r²SCAN on r²SCAN+rVV10 geometries gives a Si atom (bonded to 3 H, and to Si and Ti of the surface) of intact adsorbed Si2H6 on clean C54 TiSi2(001) surface (coverage 0.64 per nm²) (remark: the thin slab distorts; the surface is metastable, as it has a lower form; partly dissociated, with a bond stretched by over 18%; at best metastable, as a reacted form is lower) a Bader charge of Si (ground state) of 1.61 e, a Bader charge of Si (with the core hole, counting its charge) of 0.63 e and an adsorbate's gain of Bader electrons with the core hole (which overstates the charge transfer) of 0.98.
scalar-relativistic LDA predicts that a two-atom system of uncharged Li and V in free space (lowest electronic state found, relative to the separate atoms) (remark: not checked against measurements) has an interaction energy (1.3 Å apart) of 4.290 eV, an interaction energy (1.4 Å apart) of 2.853 eV, an interaction energy (1.5 Å apart) of 1.744 eV, an interaction energy (1.6 Å apart) of 0.977 eV, an interaction energy (1.8 Å apart) of -0.110 eV and an interaction energy (2 Å apart) of -0.817 eV.